Computed values

Crystal  System  Theory  Bond length from Nb to F [Å]  Bond length from Nb to oxo [Å]  Shortest bond length from Nb to hydroxide [Å]  Longest bond length from Nb to hydroxide [Å]
aqueous [NbOF(OH)4]²⁻  octahedral, singlet  B3LYP-D4/C-PCM with no outer waters  2.146  1.773  2.018  2.068